Relaxed structures from a DFT study of these cases:
- tetraisopropoxohafnium adsorbed on a full inhibitor layer of acetic acid (bound by AcOH → C2H3O2* + ½ H2; 6.7 per nm²) on bare Cu(111)
- the reaction [C2H3O2]* + Hf(OiPr)4 → OiPr* + [C2H3O2]Hf(OiPr)3* (Hf(OiPr)4 = tetraisopropoxohafnium) at a full inhibitor layer of acetic acid (bound by AcOH → C2H3O2* + ½ H2; 6.7 per nm²) on bare Cu(111)
- the reaction Hf(OiPr)4 → Hf(OiPr)3* + OiPr* (Hf(OiPr)4 = tetraisopropoxohafnium) at a full inhibitor layer of acetic acid (bound by AcOH → C2H3O2* + ½ H2; 6.7 per nm²) on bare Cu(111)
- the reaction Hf(OiPr)4 → C12H27HfO4* + H* (by C-H scission; Hf(OiPr)4 = tetraisopropoxohafnium) at a full inhibitor layer of acetic acid (bound by AcOH → C2H3O2* + ½ H2; 6.7 per nm²) on bare Cu(111)
- tetraisopropoxohafnium adsorbed on a full inhibitor layer of acetic acid (bound by AcOH → C2H3O2* + ½ H2; 6.7 per nm²), less one molecule per cell, on bare Cu(111)
- the reaction [C2H3O2]* + Hf(OiPr)4 → OiPr* + [C2H3O2]Hf(OiPr)3* (Hf(OiPr)4 = tetraisopropoxohafnium) at a full inhibitor layer of acetic acid (bound by AcOH → C2H3O2* + ½ H2; 6.7 per nm²), less one molecule per cell, on bare Cu(111)
- the reaction Hf(OiPr)4 → C12H27HfO4* + H* (by C-H scission; Hf(OiPr)4 = tetraisopropoxohafnium) at a full inhibitor layer of acetic acid (bound by AcOH → C2H3O2* + ½ H2; 6.7 per nm²), less one molecule per cell, on bare Cu(111)
- the reaction Hf(OiPr)4 → Hf(OiPr)3* + OiPr* (Hf(OiPr)4 = tetraisopropoxohafnium) at a full inhibitor layer of acetic acid (bound by AcOH → C2H3O2* + ½ H2; 6.7 per nm²), less one molecule per cell, on bare Cu(111)

They can include metastable forms and reference structures, such as a clean host or a free molecule. Learned potentials proposed many of the starting structures, and made any amorphous part.

A slab (C32Cu108H58HfO24), relaxed in r2SCAN+rVV10 with the first 54 atoms held:
223
Lattice="13.0813 0 0 -6.5407 11.3288 0 0 0 32.5" pbc="T T F"
Cu 2.907 0 6
Cu 7.267 0 6
Cu 11.628 0 6
Cu 0.727 1.259 6
Cu 5.087 1.259 6
Cu 9.448 1.259 6
Cu -1.454 2.518 6
Cu 2.907 2.518 6
Cu 7.267 2.518 6
Cu 0.727 3.776 6
Cu 5.087 3.776 6
Cu 9.448 3.776 6
Cu -1.454 5.035 6
Cu 2.907 5.035 6
Cu 7.267 5.035 6
Cu -3.634 6.294 6
Cu 0.727 6.294 6
Cu 5.087 6.294 6
Cu -1.454 7.553 6
Cu 2.907 7.553 6
Cu 7.267 7.553 6
Cu -3.634 8.811 6
Cu 0.727 8.811 6
Cu 5.087 8.811 6
Cu -5.814 10.07 6
Cu -1.453 10.07 6
Cu 2.907 10.07 6
Cu 1.454 0 8.056
Cu 5.814 0 8.056
Cu 10.174 0 8.056
Cu -0.727 1.259 8.056
Cu 3.634 1.259 8.056
Cu 7.994 1.259 8.056
Cu 1.454 2.518 8.056
Cu 5.814 2.518 8.056
Cu 10.174 2.518 8.056
Cu -0.727 3.776 8.056
Cu 3.634 3.776 8.056
Cu 7.994 3.776 8.056
Cu -2.907 5.035 8.056
Cu 1.454 5.035 8.056
Cu 5.814 5.035 8.056
Cu -0.727 6.294 8.056
Cu 3.634 6.294 8.056
Cu 7.994 6.294 8.056
Cu -2.907 7.553 8.056
Cu 1.454 7.553 8.056
Cu 5.814 7.553 8.056
Cu -5.087 8.811 8.056
Cu -0.727 8.811 8.056
Cu 3.634 8.811 8.056
Cu -2.907 10.07 8.056
Cu 1.454 10.07 8.056
Cu 5.814 10.07 8.056
Cu -2.199 11.294 10.044
Cu 6.531 1.232 10.066
Cu 10.892 1.247 10.088
Cu 2.165 1.265 10.098
Cu -0.014 2.511 10.138
Cu 4.336 2.521 10.08
Cu 8.684 2.502 10.076
Cu 10.891 3.741 10.09
Cu 2.149 3.775 10.093
Cu 6.532 3.793 10.079
Cu 4.343 5.021 10.104
Cu 8.722 5.022 10.121
Cu -0.014 5.054 10.084
Cu -2.17 6.299 10.081
Cu 2.159 6.272 10.141
Cu 6.534 6.293 10.141
Cu 4.342 7.541 10.143
Cu 8.714 7.531 10.129
Cu -2.186 8.754 10.129
Cu -4.385 10.016 10.132
Cu 0.011 10.037 10.085
Cu 4.352 10.038 10.098
Cu -6.52 11.315 10.112
Cu 2.178 11.296 10.118
Cu 0.024 7.538 10.159
Cu 2.185 8.778 10.181
Cu 6.523 8.805 10.175
Cu 5.004 1.203 12.027
Cu -1.512 4.985 12.026
Cu -1.481 10.068 12.046
Cu 5.086 11.327 12.042
Cu 7.205 0.018 12.107
Cu 9.405 1.241 12.085
Cu 7.182 2.49 12.059
Cu 5.092 3.739 12.094
Cu 9.407 3.694 12.106
Cu 0.656 3.869 12.07
Cu 2.9 4.977 12.127
Cu 5.073 6.248 12.118
Cu -3.585 6.29 12.123
Cu -3.624 11.322 12.057
Cu 0.756 1.277 12.16
Cu 2.894 2.524 12.153
Cu 11.638 2.472 12.189
Cu 7.316 5.032 12.164
Cu -1.363 7.533 12.184
Cu 2.814 7.474 12.209
Cu 7.294 7.547 12.168
Cu -3.588 8.816 12.208
Cu 5.061 8.79 12.19
Cu 0.718 8.872 12.187
Cu -5.818 10.108 12.241
Cu 2.927 10.086 12.192
O 9.211 2.38 13.817
O 6.034 2.976 13.784
O -2.622 5.483 13.821
O 2.824 3.676 13.959
O 0.679 4.301 13.971
O 4.812 5.969 14.009
O 7.106 0.071 14.07
O 0.994 1.317 14.119
O 7.408 4.702 14.144
O -0.952 6.921 14.138
O 2.771 6.89 14.134
O 7.515 7.526 14.085
O 4.895 8.87 14.147
O 3.327 10.468 14.142
O 11.411 2.351 14.206
O -3.577 8.566 14.166
O 0.645 9.171 14.206
O -5.862 10.432 14.215
C 10.226 2.315 14.598
C 6.673 3.788 14.559
C 1.727 3.939 14.566
C -1.718 5.999 14.559
C 0.83 0.234 14.748
C 3.831 6.411 14.663
C -4.59 8.022 14.702
C 4.152 9.699 14.725
C 0.608 10.344 14.735
H -2.784 10.955 14.781
H 5.053 0.849 14.945
H 3.393 1.386 14.973
C 4.045 0.561 15.266
Cu 0.596 7.608 15.396
H -1.407 4.365 15.815
C -1.585 5.435 15.933
C 6.501 3.548 16.026
C 9.919 2.194 16.061
C 1.685 3.851 16.059
H 9.233 1.357 16.203
C 3.968 6.339 16.153
C 8.453 7.924 16.201
C 4.221 9.759 16.229
C 0.59 10.438 16.226
C 0.785 0.307 16.252
H 7.006 2.612 16.278
H 0.786 3.301 16.34
H 5.445 3.401 16.254
H 9.406 3.101 16.387
H 4.159 5.302 16.431
H 4.861 6.908 16.421
H 7.093 0.148 16.548
H -0.243 0.533 16.547
H 2.573 3.362 16.456
H 1.59 4.859 16.481
H -2.532 5.567 16.46
H -0.768 5.888 16.491
H 8.545 6.87 16.477
H 1.416 1.113 16.622
H 10.824 2.055 16.65
H 6.917 4.365 16.611
H 7.474 8.256 16.55
H 3.507 9.034 16.632
H 5.214 9.477 16.572
H -0.27 9.897 16.626
H 1.483 9.957 16.627
H 3.95 10.748 16.594
C 4.046 0.4 16.737
H 3.08 6.703 16.667
H -3.833 8.507 16.66
H -5.465 10.684 16.692
O 1.056 6.987 17.055
O -2.576 10.577 17.284
O 4.151 1.407 17.516
H -1.254 8.174 17.697
C 0.76 7.605 18.277
H 1.158 8.638 18.293
C -0.74 7.704 18.542
H 8.208 1.295 18.63
H -1.168 6.707 18.686
H 1.689 2.765 18.796
H -5.508 9.598 18.82
H 2.06 10.904 18.825
H -3.54 8.097 19.037
H 2.532 6.797 19.216
Hf 4.235 0.094 19.301
C 8.435 0.512 19.359
H 1.083 5.803 19.405
C 1.455 6.831 19.391
H -0.941 8.3 19.436
H 3.777 4.005 19.476
H 7.116 8.066 19.585
O -0.419 11.306 19.632
C 7.705 8.978 19.71
C 1.423 2.628 19.848
H 9.354 0.782 19.882
C -3.903 8.656 19.912
H 0.88 1.687 19.954
O -3.168 9.851 20.007
H 0.762 3.445 20.144
C 7.281 0.371 20.337
O 3.467 1.491 20.356
H 6.784 2.463 20.392
H 1.274 7.283 20.37
C 3.506 3.876 20.528
H 7.32 9.527 20.573
C 2.684 2.61 20.697
H 2.941 4.753 20.848
C 7.019 1.661 21.096
H 4.421 3.814 21.118
H 8.872 6.871 21.095
H 0.98 10.901 21.053
C -3.669 7.818 21.158
H -2.606 7.605 21.278
H 7.895 1.954 21.679
H 6.172 1.544 21.774
H 2.402 2.504 21.754
H -4.015 8.36 22.041

A slab (C20Cu108H30O20), relaxed in r2SCAN+rVV10 with the first 54 atoms held:
178
Lattice="13.0813 0 0 -6.5407 11.3288 0 0 0 25" pbc="T T F"
Cu 2.907 0 6
Cu 7.267 0 6
Cu 11.628 0 6
Cu 0.727 1.259 6
Cu 5.087 1.259 6
Cu 9.448 1.259 6
Cu -1.454 2.518 6
Cu 2.907 2.518 6
Cu 7.267 2.518 6
Cu 0.727 3.776 6
Cu 5.087 3.776 6
Cu 9.448 3.776 6
Cu -1.454 5.035 6
Cu 2.907 5.035 6
Cu 7.267 5.035 6
Cu -3.634 6.294 6
Cu 0.727 6.294 6
Cu 5.087 6.294 6
Cu -1.454 7.553 6
Cu 2.907 7.553 6
Cu 7.267 7.553 6
Cu -3.634 8.811 6
Cu 0.727 8.811 6
Cu 5.087 8.811 6
Cu -5.814 10.07 6
Cu -1.453 10.07 6
Cu 2.907 10.07 6
Cu 1.454 0 8.056
Cu 5.814 0 8.056
Cu 10.174 0 8.056
Cu -0.727 1.259 8.056
Cu 3.634 1.259 8.056
Cu 7.994 1.259 8.056
Cu 1.454 2.518 8.056
Cu 5.814 2.518 8.056
Cu 10.174 2.518 8.056
Cu -0.727 3.776 8.056
Cu 3.634 3.776 8.056
Cu 7.994 3.776 8.056
Cu -2.907 5.035 8.056
Cu 1.454 5.035 8.056
Cu 5.814 5.035 8.056
Cu -0.727 6.294 8.056
Cu 3.634 6.294 8.056
Cu 7.994 6.294 8.056
Cu -2.907 7.553 8.056
Cu 1.454 7.553 8.056
Cu 5.814 7.553 8.056
Cu -5.087 8.811 8.056
Cu -0.727 8.811 8.056
Cu 3.634 8.811 8.056
Cu -2.907 10.07 8.056
Cu 1.454 10.07 8.056
Cu 5.814 10.07 8.056
Cu 6.534 1.215 10.102
Cu 10.9 1.241 10.124
Cu 2.163 1.256 10.106
Cu -0.014 2.499 10.125
Cu 4.348 2.503 10.091
Cu 8.691 2.498 10.082
Cu 2.17 3.757 10.086
Cu 6.541 3.782 10.081
Cu 10.889 3.752 10.087
Cu -0.004 5.028 10.058
Cu 4.365 5.02 10.105
Cu 8.712 5.028 10.136
Cu -2.217 6.289 10.07
Cu 2.185 6.267 10.122
Cu -0.002 7.544 10.094
Cu 4.359 7.551 10.145
Cu -2.209 8.791 10.095
Cu 2.173 8.765 10.124
Cu -4.398 10.036 10.131
Cu 0.008 10.049 10.1
Cu 4.368 10.054 10.102
Cu -2.201 11.309 10.061
Cu 2.174 11.323 10.104
Cu 6.533 6.294 10.152
Cu 8.707 7.524 10.152
Cu 6.531 8.806 10.186
Cu 6.525 11.312 10.161
Cu -1.479 5.014 12.017
Cu 5.04 1.179 12.088
Cu 9.396 1.245 12.126
Cu 2.915 2.504 12.148
Cu 7.202 2.469 12.072
Cu 5.098 3.739 12.091
Cu 9.412 3.723 12.098
Cu 0.698 3.815 12.076
Cu 2.921 4.98 12.126
Cu 0.736 6.278 12.105
Cu 5.071 6.259 12.147
Cu -1.484 7.572 12.065
Cu 2.873 10.045 12.056
Cu -1.478 10.067 12.066
Cu -3.623 11.322 12.085
Cu 11.565 0.012 12.176
Cu 0.745 1.277 12.157
Cu -1.439 2.534 12.162
Cu 7.282 5.021 12.178
Cu 9.451 6.223 12.222
Cu 2.855 7.509 12.213
Cu 7.266 7.548 12.194
Cu -3.62 8.807 12.173
Cu 0.688 8.799 12.162
Cu 5.047 8.819 12.2
Cu 0.716 11.298 12.191
Cu -5.812 10.108 12.255
O -1.026 6.351 13.615
O 6.046 2.917 13.73
O 9.245 2.467 13.798
O 2.942 3.683 13.886
O 0.778 4.213 14
O 0.966 1.336 14.092
O 11.43 2.794 14.13
O 7.31 4.706 14.145
O 4.851 6.083 14.055
O 2.804 6.998 14.14
O 7.486 7.603 14.101
O -3.573 8.573 14.102
O 0.455 8.936 14.097
O 4.756 9.034 14.129
O 1.019 11.108 14.14
O 4.53 11.261 14.103
O -3.09 5.776 14.21
O -5.73 10.441 14.208
H 3.458 0.821 14.345
H -2.283 10.526 14.45
H 5.225 0.734 14.523
C 6.62 3.753 14.545
C 1.857 3.881 14.549
C -1.922 6.086 14.515
C 10.271 2.636 14.562
C 0.88 0.252 14.743
C 3.86 6.55 14.679
C -4.593 8.092 14.689
C 0.733 10.009 14.71
C 4.554 10.141 14.694
C 4.283 0.241 14.779
C -1.472 6.201 15.93
C 10.001 2.683 16.03
C 6.419 3.482 15.994
C 1.888 3.755 16.034
H -0.487 5.745 16.029
C 0.847 0.356 16.237
H 5.377 3.215 16.186
H 9.431 3.593 16.236
C 3.98 6.562 16.175
H -1.373 7.267 16.155
C -4.588 8.066 16.185
C 0.677 9.971 16.204
C 4.314 10.116 16.177
H 9.374 1.836 16.31
H 6.991 2.586 16.251
C 4.116 0.307 16.351
H 2.707 3.111 16.358
H 0.927 3.368 16.37
H 4.831 7.199 16.425
H 3.457 9.477 16.386
H -0.067 0.886 16.516
H 2.01 4.753 16.459
H 4.213 5.559 16.532
H 8.774 7.056 16.494
H -0.378 10.025 16.506
H 1.695 0.945 16.589
H 10.928 2.689 16.598
H 6.754 4.322 16.597
H -2.188 5.753 16.613
H 7.483 8.246 16.551
H -3.878 8.79 16.586
H 1.077 9.025 16.568
H 1.204 10.817 16.64
H 4.137 11.115 16.567
H 3.077 6.937 16.651
H 5.181 9.675 16.67
H -5.669 10.704 16.702
O 3.998 1.46 16.808
O -2.421 10.538 16.934

A slab (C32Cu108H58HfO24, net moment 0.5 μB), relaxed in r2SCAN+rVV10 with the first 54 atoms held:
223
Lattice="13.0813 0 0 -6.5407 11.3288 0 0 0 32.5" pbc="T T F"
Cu 2.907 0 6
Cu 7.267 0 6
Cu 11.628 0 6
Cu 0.727 1.259 6
Cu 5.087 1.259 6
Cu 9.448 1.259 6
Cu -1.454 2.518 6
Cu 2.907 2.518 6
Cu 7.267 2.518 6
Cu 0.727 3.776 6
Cu 5.087 3.776 6
Cu 9.448 3.776 6
Cu -1.454 5.035 6
Cu 2.907 5.035 6
Cu 7.267 5.035 6
Cu -3.634 6.294 6
Cu 0.727 6.294 6
Cu 5.087 6.294 6
Cu -1.454 7.553 6
Cu 2.907 7.553 6
Cu 7.267 7.553 6
Cu -3.634 8.811 6
Cu 0.727 8.811 6
Cu 5.087 8.811 6
Cu -5.814 10.07 6
Cu -1.453 10.07 6
Cu 2.907 10.07 6
Cu 1.454 0 8.056
Cu 5.814 0 8.056
Cu 10.174 0 8.056
Cu -0.727 1.259 8.056
Cu 3.634 1.259 8.056
Cu 7.994 1.259 8.056
Cu 1.454 2.518 8.056
Cu 5.814 2.518 8.056
Cu 10.174 2.518 8.056
Cu -0.727 3.776 8.056
Cu 3.634 3.776 8.056
Cu 7.994 3.776 8.056
Cu -2.907 5.035 8.056
Cu 1.454 5.035 8.056
Cu 5.814 5.035 8.056
Cu -0.727 6.294 8.056
Cu 3.634 6.294 8.056
Cu 7.994 6.294 8.056
Cu -2.907 7.553 8.056
Cu 1.454 7.553 8.056
Cu 5.814 7.553 8.056
Cu -5.087 8.811 8.056
Cu -0.727 8.811 8.056
Cu 3.634 8.811 8.056
Cu -2.907 10.07 8.056
Cu 1.454 10.07 8.056
Cu 5.814 10.07 8.056
Cu -2.199 11.294 10.043
Cu 6.531 1.232 10.066
Cu 10.893 1.247 10.089
Cu 2.164 1.264 10.098
Cu -0.014 2.511 10.14
Cu 4.336 2.521 10.079
Cu 8.684 2.501 10.076
Cu 10.89 3.74 10.088
Cu 2.149 3.775 10.093
Cu 6.532 3.792 10.079
Cu 4.345 5.021 10.103
Cu 8.721 5.022 10.121
Cu -0.012 5.054 10.084
Cu -2.171 6.299 10.079
Cu 2.16 6.272 10.142
Cu 6.534 6.294 10.143
Cu 4.341 7.541 10.144
Cu 8.713 7.531 10.13
Cu -2.187 8.755 10.127
Cu -4.385 10.016 10.132
Cu 0.011 10.037 10.084
Cu 4.352 10.038 10.098
Cu -6.52 11.314 10.113
Cu 2.179 11.295 10.119
Cu 0.024 7.537 10.157
Cu 2.185 8.778 10.182
Cu 6.523 8.805 10.176
Cu 11.627 -0.001 12.042
Cu 5.005 1.202 12.026
Cu -1.512 4.985 12.02
Cu -1.482 10.068 12.044
Cu 7.205 0.018 12.107
Cu 9.405 1.241 12.085
Cu 2.895 2.522 12.149
Cu 7.183 2.489 12.058
Cu 5.093 3.738 12.094
Cu 9.408 3.694 12.104
Cu 0.657 3.871 12.075
Cu 2.903 4.974 12.123
Cu 5.07 6.25 12.119
Cu -3.583 6.287 12.12
Cu -3.625 11.322 12.057
Cu 0.755 1.278 12.163
Cu 11.637 2.476 12.191
Cu 7.315 5.033 12.166
Cu -1.365 7.529 12.178
Cu 2.81 7.473 12.214
Cu 7.295 7.547 12.172
Cu -3.586 8.814 12.207
Cu 5.061 8.791 12.19
Cu 0.714 8.873 12.183
Cu -5.817 10.108 12.242
Cu 2.927 10.085 12.194
O 9.208 2.377 13.821
O 6.032 2.974 13.788
O -2.641 5.504 13.846
O 2.831 3.67 13.965
O 0.688 4.305 13.98
O 4.8 5.974 14.009
O 7.107 0.069 14.074
O 0.988 1.317 14.126
O 7.402 4.704 14.147
O 7.525 7.527 14.089
O 4.903 8.872 14.149
O 11.408 2.36 14.211
O -0.944 6.908 14.155
O 2.763 6.903 14.152
O -3.565 8.563 14.168
O 0.622 9.17 14.208
O -5.852 10.43 14.218
O 3.312 10.448 14.15
C 10.223 2.314 14.602
C 6.67 3.787 14.561
C 1.737 3.938 14.572
C -1.721 5.988 14.574
C 3.826 6.418 14.67
C -4.577 8.019 14.705
C 4.15 9.69 14.728
C 0.601 10.343 14.738
C 0.833 0.231 14.751
H -2.78 10.956 14.78
H 5.051 0.856 14.946
H 3.389 1.386 14.97
C 4.044 0.564 15.266
Cu 0.532 7.583 15.378
H -1.37 4.333 15.79
C -1.568 5.396 15.936
C 6.502 3.544 16.029
C 9.915 2.183 16.064
C 1.697 3.854 16.066
H 9.235 1.341 16.201
C 3.977 6.341 16.159
C 8.47 7.915 16.204
C 4.224 9.75 16.233
C 0.592 10.437 16.229
C 0.79 0.301 16.257
H 7.003 2.605 16.277
H 5.446 3.402 16.26
H 9.395 3.084 16.396
H 0.796 3.311 16.352
H 4.157 5.3 16.432
H 4.881 6.897 16.418
H 7.097 0.148 16.549
H 2.583 3.359 16.462
H 1.615 4.863 16.485
H -2.512 5.498 16.474
H -0.756 5.847 16.5
H 8.574 6.861 16.476
H -0.24 0.514 16.555
H 1.413 1.113 16.627
H 6.924 4.358 16.615
H 7.49 8.238 16.557
H 3.51 9.028 16.639
H 5.219 9.468 16.572
H -0.265 9.899 16.637
H 1.49 9.96 16.622
H 3.956 10.74 16.599
C 4.044 0.404 16.737
H 10.82 2.046 16.652
H 3.102 6.717 16.684
H -3.82 8.504 16.662
H -5.45 10.68 16.693
O 1.087 7.099 17.046
O -2.561 10.581 17.285
O 4.132 1.413 17.516
H -1.286 8.171 17.681
C 0.74 7.664 18.28
H 1.095 8.711 18.329
C -0.766 7.698 18.521
H 8.203 1.316 18.643
H -1.159 6.684 18.636
H 1.682 2.748 18.788
H -5.525 9.617 18.823
H 2.056 10.922 18.803
H -3.564 8.108 19.049
H 2.531 6.913 19.23
Hf 4.232 0.103 19.3
C 8.432 0.519 19.356
H 3.791 3.993 19.402
H 1.13 5.843 19.352
C 1.45 6.888 19.382
H -1.003 8.265 19.425
H 7.093 8.095 19.601
O -0.421 11.31 19.628
C 7.687 9.004 19.717
C 1.43 2.646 19.847
H 9.354 0.778 19.882
C -3.923 8.675 19.921
H 0.88 1.714 19.99
O -3.18 9.866 20.007
H 0.782 3.479 20.128
C 7.282 0.359 20.336
O 3.472 1.506 20.356
H 6.789 2.451 20.433
H 1.226 7.296 20.372
C 3.534 3.896 20.461
H 7.307 9.562 20.576
C 2.705 2.641 20.677
H 2.979 4.786 20.764
H 4.456 3.845 21.041
H 0.982 10.874 21.035
C 7.025 1.634 21.121
H 8.846 6.899 21.115
C -3.693 7.845 21.172
H -2.631 7.629 21.295
H 7.904 1.915 21.705
H 2.437 2.567 21.741
H 6.181 1.506 21.8
H -4.038 8.393 22.052

A slab (C32Cu108H58HfO24), relaxed in r2SCAN+rVV10 with the first 54 atoms held:
223
Lattice="13.0813 0 0 -6.5407 11.3288 0 0 0 32.5" pbc="T T F"
Cu 2.907 0 6
Cu 7.267 0 6
Cu 11.628 0 6
Cu 0.727 1.259 6
Cu 5.087 1.259 6
Cu 9.448 1.259 6
Cu -1.454 2.518 6
Cu 2.907 2.518 6
Cu 7.267 2.518 6
Cu 0.727 3.776 6
Cu 5.087 3.776 6
Cu 9.448 3.776 6
Cu -1.454 5.035 6
Cu 2.907 5.035 6
Cu 7.267 5.035 6
Cu -3.634 6.294 6
Cu 0.727 6.294 6
Cu 5.087 6.294 6
Cu -1.454 7.553 6
Cu 2.907 7.553 6
Cu 7.267 7.553 6
Cu -3.634 8.811 6
Cu 0.727 8.811 6
Cu 5.087 8.811 6
Cu -5.814 10.07 6
Cu -1.453 10.07 6
Cu 2.907 10.07 6
Cu 1.454 0 8.056
Cu 5.814 0 8.056
Cu 10.174 0 8.056
Cu -0.727 1.259 8.056
Cu 3.634 1.259 8.056
Cu 7.994 1.259 8.056
Cu 1.454 2.518 8.056
Cu 5.814 2.518 8.056
Cu 10.174 2.518 8.056
Cu -0.727 3.776 8.056
Cu 3.634 3.776 8.056
Cu 7.994 3.776 8.056
Cu -2.907 5.035 8.056
Cu 1.454 5.035 8.056
Cu 5.814 5.035 8.056
Cu -0.727 6.294 8.056
Cu 3.634 6.294 8.056
Cu 7.994 6.294 8.056
Cu -2.907 7.553 8.056
Cu 1.454 7.553 8.056
Cu 5.814 7.553 8.056
Cu -5.087 8.811 8.056
Cu -0.727 8.811 8.056
Cu 3.634 8.811 8.056
Cu -2.907 10.07 8.056
Cu 1.454 10.07 8.056
Cu 5.814 10.07 8.056
Cu -0.014 10.039 10.038
Cu 10.92 1.243 10.087
Cu 6.516 1.25 10.102
Cu 8.705 2.509 10.061
Cu 6.524 3.75 10.127
Cu 10.9 3.763 10.109
Cu -0.02 4.987 10.099
Cu 8.702 5.035 10.051
Cu 2.186 6.249 10.079
Cu -2.168 6.281 10.082
Cu 6.524 6.271 10.12
Cu 0.001 7.543 10.076
Cu 4.358 7.536 10.092
Cu 8.697 7.559 10.088
Cu -2.212 8.784 10.123
Cu 2.181 8.812 10.081
Cu 6.538 8.795 10.138
Cu 4.352 10.072 10.129
Cu -2.214 11.326 10.118
Cu 2.171 11.303 10.079
Cu 2.178 1.252 10.169
Cu 0.001 2.481 10.154
Cu 4.348 2.514 10.163
Cu 2.177 3.74 10.171
Cu 4.335 5.003 10.15
Cu -4.38 10.051 10.182
Cu 6.543 11.303 10.178
Cu 9.414 1.244 12.019
Cu 9.423 3.785 12.036
Cu -3.614 6.297 12.012
Cu 0.703 6.255 12.025
Cu 2.878 7.541 12.038
Cu 11.56 2.529 12.14
Cu 7.291 4.997 12.12
Cu 5.06 6.293 12.121
Cu -1.41 7.535 12.139
Cu 7.285 7.489 12.147
Cu 0.716 8.813 12.115
Cu 5.042 8.802 12.099
Cu -1.433 10.043 12.079
Cu 0.703 11.271 12.071
Cu 11.588 0.034 12.19
Cu 0.739 1.245 12.211
Cu 5.097 1.229 12.154
Cu 7.294 2.41 12.152
Cu 0.678 3.766 12.16
Cu 5.147 3.788 12.21
Cu -1.504 5.049 12.175
Cu 2.864 5.034 12.226
Cu -3.6 8.754 12.22
Cu 7.226 10.009 12.249
Cu 2.88 10.119 12.171
Cu -3.621 11.265 12.198
Cu 2.952 2.515 12.265
H -0.048 10.082 13.041
O 8.56 4.416 13.789
O 1.906 7.891 13.765
O 4.922 8.845 14.026
O 11.283 0.297 14.138
O 5.208 1.301 14.111
O 7.904 2.31 14.139
O 11.143 2.532 14.068
O 0.615 3.947 14.097
O -1.888 5.378 14.144
O 4.942 6.268 14.062
O 7.597 7.08 14.07
O -0.849 7.356 14.078
O 0.885 1.147 14.167
O 5.639 4.148 14.171
O 2.494 5.164 14.197
O -3.582 8.268 14.176
O 6.946 9.763 14.23
O 2.499 9.991 14.217
O -3.811 11.194 14.153
O 3.361 2.559 14.265
C 8.303 3.423 14.547
C 2.275 8.812 14.56
C 1.78 0.468 14.727
C 11.193 1.43 14.673
C 1.541 4.527 14.715
C 5.274 5.242 14.689
C -1.335 6.358 14.692
C 8.56 7.606 14.689
C 5.88 9.293 14.698
C 4.36 1.982 14.755
H -0.938 9.054 15.136
H -1.697 10.634 15.112
H 6.766 0.778 15.519
H 1.475 10.931 15.526
C -1.314 9.872 15.79
C 8.524 3.67 16.01
H 3.147 7.568 15.991
C 2.414 8.378 15.992
H 9.547 4.027 16.132
C 7.245 0.056 16.183
C 1.728 0.402 16.233
C 11.125 1.459 16.18
C 4.594 2.059 16.247
C 1.504 4.423 16.222
C 5.179 5.328 16.193
C -1.209 6.37 16.197
C 8.596 7.38 16.182
C 5.698 9.268 16.196
H 7.856 4.472 16.327
H 1.466 7.965 16.342
H 5.619 2.381 16.42
H 4.125 5.192 16.444
H 9.206 6.497 16.376
H -2.108 9.427 16.389
H 0.742 0.059 16.535
H 10.292 0.834 16.513
H 2.252 3.685 16.51
H 5.487 6.317 16.527
H -0.16 6.491 16.464
H 5.233 8.329 16.491
H 5.009 10.075 16.452
H 12.047 1.034 16.576
H 1.872 1.404 16.641
H 11.012 2.474 16.551
H 8.352 2.776 16.605
H 0.528 4.084 16.562
H -1.59 5.447 16.629
H -1.747 7.225 16.602
H 7.595 7.19 16.562
H 2.76 9.193 16.63
C -0.217 10.345 16.622
H -4.055 11.054 16.625
H 4.47 1.067 16.685
H 3.909 2.748 16.732
H 5.76 4.559 16.695
H 1.767 5.374 16.686
H -4.04 8.233 16.693
H 6.638 9.405 16.724
H 7.761 0.521 17.026
O -0.034 9.776 17.763
H 3.156 6.526 17.969
H 5.262 10.909 18.663
H 10.036 1.32 18.813
H 4.677 8.216 18.946
C 3.091 6.757 19.037
O 2.087 7.747 19.187
Hf 1.33 9.492 19.244
O 2.681 10.828 19.184
H 5.222 6.577 19.332
H 1.709 5.15 19.432
C 4.428 7.308 19.498
C 11.521 0.007 19.626
C 10.101 0.539 19.579
H 3.412 4.712 19.63
C 2.678 5.505 19.786
H 12.222 0.809 19.863
H 5.066 10.559 20.39
H 4.39 7.545 20.565
H 8.618 1.471 20.842
C 9.643 1.103 20.912
H 2.607 5.711 20.857
O 0.327 9.677 20.854
H -1.987 8.344 21.073
H 10.287 1.928 21.222
H -2.197 10.059 21.459
H 9.679 0.326 21.68
H 0.179 7.162 21.738
C -1.786 9.116 21.82
C -0.289 9.239 22.048
C 0.337 7.931 22.498
H 1.412 8.049 22.645
H -2.295 8.844 22.746
H -0.105 10.01 22.809
H -0.106 7.591 23.436
